Computed values

* PH$_3$* → PH$_2$* + H* step on the Si-terminated IrSi(011) slab (axes b < a < c): RPBE//rev-vdW-DF2 (remark: the saddle has no imaginary mode on a rigid slab) activation energy from the adsorbed reactant 0.31 eV, apparent activation barrier, referenced to the gas-phase reactant -0.35 eV
* PH* → H* + P* on Ni-terminated δ-Ni$_2$Si(100) (b < a < c setting): RPBE//rev-vdW-DF2 activation energy from the adsorbed reactant 0.04 eV